Simulation summary

MgCd$_2$Te$_3$ (P6$_3$mc) by PET-OMAD-S+D3(BJ) (machine-learned potential) -> bulk modulus 42 GPa
CuC$_6$ (P6/mmm) by GGA-PBEsol -> density 3.725 g/cm³, mean distance to the nearest neighbour 1.556 Å, lattice constant a 4.328 Å, mean distance from the Cu site to its 12 nearest neighbours 2.363 Å
CdZn4S3Se2 (R3m) by r²SCAN+rVV10 -> electron effective mass 0.16 m_e
CoNiGeSi (Pmm2), uniaxial ε_[001] = +2.4%, ε$_⊥$ = 0 by GGA-PBEsol -> mean distance to the nearest neighbour 2.384 Å, shortest distance from Co to its first shell of neighbours 2.379 Å, longest distance from Co to its first shell of neighbours 2.974 Å